| compound | functional | result |
|---|---|---|
| tetragonal indium(101)/tetragonal lanthanum fluorosulfide (101) stack, coincidence cell 3 | r2SCAN+rVV10 | shortest distance across the interface 2.60 Å; interface dipole potential step ΔV -0.321 eV |
| orthorhombic palladium monogermanide (101)/hexagonal lanthanum fluoride selenide (0001) stack | r2SCAN+rVV10 | shortest distance across the interface 2.50 Å; interface dipole potential step ΔV -0.0111 eV |
| tetragonal Ta2Se(001)/trigonal tin diselenide (0001) stack | r2SCAN+rVV10 | shortest distance across the interface 3.45 Å; interface dipole potential step ΔV -1.65 eV |
| cubic copper(100)/orthorhombic distrontium germanide (001) stack | r2SCAN+rVV10 | shortest distance across the interface 2.54 Å; interface dipole potential step ΔV 2.39 eV |
| cubic aluminum(100)/cubic rubidium iodide (100) stack | r2SCAN+rVV10 | shortest distance across the interface 3.33 Å; interface dipole potential step ΔV 0.632 eV |
| trigonal platinum diselenide (0001)/orthorhombic aluminum tantalate (010) stack | r2SCAN+rVV10 | shortest distance across the interface 2.74 Å; interface dipole potential step ΔV -0.532 eV |
| cubic Co2MnGa(110)/cubic gallium arsenide (110) stack | r2SCAN+rVV10 | shortest distance across the interface 2.28 Å; interface dipole potential step ΔV 0.492 eV |
| cubic carbon(100)/orthorhombic lead zirconate (001) stack | r2SCAN+rVV10 | shortest distance across the interface 1.44 Å |
| cubic boron arsenide (110)/cubic cuprous oxide (110) stack | r2SCAN+rVV10 | shortest distance across the interface 2.04 Å |
| cubic TiW(110) [bcc (110)]/trigonal silicon nitride (10-10) stack | r2SCAN+rVV10 | shortest distance across the interface 2.03 Å; interface dipole potential step ΔV -1.18 eV |
| tetragonal TiAlN2(001) [rock salt (100)]/tetragonal Ca4Bi2O(001) stack | r2SCAN+rVV10 | shortest distance across the interface 2.52 Å; interface dipole potential step ΔV -0.839 eV |
| P-3m1 Sc2C(01-11) on C2/c Y2SiO5(10-1) | r2SCAN+rVV10 | shortest distance across the interface 2.07 Å; interface dipole potential step ΔV 0.231 eV |
| cubic zirconium dodecaboride (100)/hexagonal AuSn(0001) stack | r2SCAN+rVV10 | shortest distance across the interface 2.19 Å |
| Fm-3m Pt(100) on P4/nmm PbClF(001) | r2SCAN+rVV10 | shortest distance across the interface 2.36 Å; interface dipole potential step ΔV 0.338 eV |
| Pm-3n Mo3Si(110) on F-43m AlAs(110) | r2SCAN+rVV10 | shortest distance across the interface 2.54 Å; interface dipole potential step ΔV -0.697 eV |
| Imm2 Cu2SnTe3(010) on P-43m Cu3TaS4(110) | r2SCAN+rVV10 | shortest distance across the interface 2.31 Å; interface dipole potential step ΔV 0.0833 eV |